LDA gives a (112) slab of Ir6BeGa4Al [P4mm, No. 99] a surface energy of 2.03 J/m2. r²SCAN predicts that a (010) slab of Li2Mg3Hg3SiS9 [Cm, No. 8] has a surface energy of 0.42 J/m2.